Simulation summary

diamond cubic Si, pair made of a tellurium substitutional and a tin substitutional, in its lowest form at each charge by r²SCAN → P_min (q = 0), lowest principal value of the elastic dipole tensor Pij (P > 0 for expansion) 8.6 eV, intermediate principal elastic dipole component, charge 0 (sign convention: positive = expansive) 15.5 eV, highest principal component of the elastic dipole tensor, P_max (charge state 0, positive for expansion of the host) 15.5 eV
CuAu-I ordered InGaAs2, gallium-site chromium, an ordered alloy, in its lowest form at each charge by DD-r2SCAN (remark: not checked against measurements) → P_min (q = 0), lowest principal value of the elastic dipole tensor Pij (P > 0 for expansion) -2.3 eV, intermediate principal elastic dipole component, charge 0 (sign convention: positive = expansive) -1.9 eV, highest principal component of the elastic dipole tensor, P_max (charge state 0, positive for expansion of the host) 4.4 eV
C-type Y2O3, pair made of yttrium-site hafnium and oxygen-site fluorine, in its lowest form at each charge by r²SCAN (remark: the pair may not be bound; not checked against measurements) → lowest principal value of the force dipole tensor at defect charge q = +2, Fermi level at the top of the valence band (positive when it dilates the crystal) -5.6 eV, median eigenvalue of Pij for q = +2 and EF = Ev (positive = lattice expansion) -5.0 eV, most positive principal value of the elastic dipole tensor for charge state +2, Fermi level pinned at the VBM (positive for an expansive defect) -4.0 eV
α-Al2O3, pair made of aluminum-site zinc and oxygen-site carbon, in its lowest form at each charge by DD-r2SCAN (remark: the supercell may bias an open shell's anisotropy; not checked against measurements) → lowest principal value of the force dipole tensor at defect charge q = -1, Fermi level at the top of the valence band (positive when it dilates the crystal) 10.9 eV, median eigenvalue of Pij for q = -1 and EF = Ev (positive = lattice expansion) 17.1 eV, most positive principal value of the elastic dipole tensor for charge state -1, Fermi level pinned at the VBM (positive for an expansive defect) 27.4 eV
C [Fd-3m], B on C's site next to interstitial C, in its lowest form at each charge by r²SCAN → lowest principal value of the force dipole tensor at defect charge q = +1, Fermi level at the top of the valence band (positive when it dilates the crystal) 16.9 eV, median eigenvalue of Pij for q = +1 and EF = Ev (positive = lattice expansion) 26.9 eV, most positive principal value of the elastic dipole tensor for charge state +1, Fermi level pinned at the VBM (positive for an expansive defect) 50.9 eV
HfZrO4 [Pc], La on Hf's site next to Ti on Hf's site, an ordered alloy, in its lowest form at each charge by HSE (remark: the pair may not be bound; the supercell may bias an open shell's anisotropy; not checked against measurements) → lowest principal value of the force dipole tensor at defect charge q = -2, Fermi level at the top of the valence band (positive when it dilates the crystal) 12.8 eV, median eigenvalue of Pij for q = -2 and EF = Ev (positive = lattice expansion) 19.5 eV, most positive principal value of the elastic dipole tensor for charge state -2, Fermi level pinned at the VBM (positive for an expansive defect) 26.7 eV
m-HfO2, pair made of the oxygen vacancy and hafnium-site barium, in its lowest form at each charge by HSE (remark: not checked against measurements) → lowest principal value of the force dipole tensor at defect charge q = -2, Fermi level at the top of the valence band (positive when it dilates the crystal) 8.8 eV, median eigenvalue of Pij for q = -2 and EF = Ev (positive = lattice expansion) 20.8 eV, most positive principal value of the elastic dipole tensor for charge state -2, Fermi level pinned at the VBM (positive for an expansive defect) 30.0 eV
zinc-blende GaP [F-43m], Cd on Ga's site next to Mg on Ga's site, in its lowest form at each charge by HSE (remark: not checked against measurements) → P_min (q = 0), lowest principal value of the elastic dipole tensor Pij (P > 0 for expansion) -0.8 eV, intermediate principal elastic dipole component, charge 0 (sign convention: positive = expansive) 12.3 eV, highest principal component of the elastic dipole tensor, P_max (charge state 0, positive for expansion of the host) 14.2 eV
wurtzite ZnO [P6_3mc], pair made of zinc-site tin and zinc-site copper, in its lowest form at each charge by DD-r2SCAN (remark: not checked against measurements) → lowest principal value of the force dipole tensor at defect charge q = +1, Fermi level at the top of the valence band (positive when it dilates the crystal) 5.0 eV, median eigenvalue of Pij for q = +1 and EF = Ev (positive = lattice expansion) 12.9 eV, most positive principal value of the elastic dipole tensor for charge state +1, Fermi level pinned at the VBM (positive for an expansive defect) 15.0 eV
anatase TiO2, ruthenium interstitial, in the lowest form on its migration path by GGA-PBEsol (remark: not checked against measurements) → lowest principal value of the force dipole tensor at defect charge q = +2, Fermi level at the top of the valence band (positive when it dilates the crystal) 8.2 eV, median eigenvalue of Pij for q = +2 and EF = Ev (positive = lattice expansion) 14.8 eV, most positive principal value of the elastic dipole tensor for charge state +2, Fermi level pinned at the VBM (positive for an expansive defect) 15.7 eV
m-ZrO2, pair made of zirconium-site tantalum and zirconium-site strontium, in its lowest form at each charge by r²SCAN (remark: not checked against measurements) → lowest principal value of the force dipole tensor at defect charge q = -1, Fermi level at the top of the valence band (positive when it dilates the crystal) 5.3 eV, median eigenvalue of Pij for q = -1 and EF = Ev (positive = lattice expansion) 10.8 eV, most positive principal value of the elastic dipole tensor for charge state -1, Fermi level pinned at the VBM (positive for an expansive defect) 16.3 eV
HfSiO4 [I41/amd], Si on Hf's site next to Si on Hf's site, in its lowest form at each charge by DD-r2SCAN (remark: the supercell may bias an open shell's anisotropy; not checked against measurements) → lowest principal value of the force dipole tensor at defect charge q = +1, Fermi level at the top of the valence band (positive when it dilates the crystal) 7.3 eV, median eigenvalue of Pij for q = +1 and EF = Ev (positive = lattice expansion) 13.7 eV, most positive principal value of the elastic dipole tensor for charge state +1, Fermi level pinned at the VBM (positive for an expansive defect) 25.2 eV
diamond-cubic Ge, pair made of a silicon substitutional and a nitrogen substitutional, in its lowest form at each charge by DD-r2SCAN → lowest principal value of the force dipole tensor at defect charge q = -1, Fermi level at the top of the valence band (positive when it dilates the crystal) -17.6 eV, median eigenvalue of Pij for q = -1 and EF = Ev (positive = lattice expansion) -17.2 eV, most positive principal value of the elastic dipole tensor for charge state -1, Fermi level pinned at the VBM (positive for an expansive defect) 2.6 eV
Pt [Fm-3m], molybdenum-vacancy complex, in the lowest form on its migration path by GGA-PBEsol (remark: this method missed its lab check) → lowest eigenvalue of the elastic dipole tensor (positive for lattice expansion) -13.2 eV, second-largest principal component of the elastic dipole tensor (positive if the defect expands the lattice) -12.4 eV, P1 (elastic dipole principal values ordered P1 ≥ P2 ≥ P3, positive for dilatation of the crystal) -12.4 eV
rock-salt MgO, pair made of oxygen-site nitrogen and oxygen-site nitrogen, in its lowest form at each charge by HSE (remark: the supercell may bias an open shell's anisotropy; not checked against measurements) → lowest principal value of the force dipole tensor at defect charge q = +3, Fermi level at the top of the valence band (positive when it dilates the crystal) 20.6 eV, median eigenvalue of Pij for q = +3 and EF = Ev (positive = lattice expansion) 21.3 eV, most positive principal value of the elastic dipole tensor for charge state +3, Fermi level pinned at the VBM (positive for an expansive defect) 27.4 eV
wurtzite AlN [P6_3mc], pair made of aluminum-site titanium and aluminum-site hafnium, in its lowest form at each charge by HSE (remark: not checked against measurements) → P_min (q = 0), lowest principal value of the elastic dipole tensor Pij (P > 0 for expansion) 14.2 eV, intermediate principal elastic dipole component, charge 0 (sign convention: positive = expansive) 17.4 eV, highest principal component of the elastic dipole tensor, P_max (charge state 0, positive for expansion of the host) 24.9 eV